DFT results

| Formula | Space group | Method | Calculated energy gap [eV] |
|---|---|---|---|
| tetragonal Ge1 Mg2 P4 Si1 | I-4, no. 82 | HSE06 | 2.10 |
| pyrochlore gadolinium zirconate | - | HSE06 | 4.60 |
| rhombohedral Mg2 O6 Sb1 Sc1 | R3, no. 146 | r2SCAN | 4.64 |
| tetragonal Pd1 Sc4 Zn3 | P4/mmm, no. 123 | revTPSS | 0.00 |
| CaCd2O3 | Imm2 | HSE06 | 2.30 |
| trigonal In1 Sc1 Te3 | P3m1, no. 156 | optB86b-vdW | 0.46 |
| tetragonal Ag1 F1 Sr1 Te1 | P4/nmm, no. 129 | HSE06 | 2.22 |
| trigonal K1 Na1 O4 S1 | P3m1, no. 156 | HSE06 | 7.08 |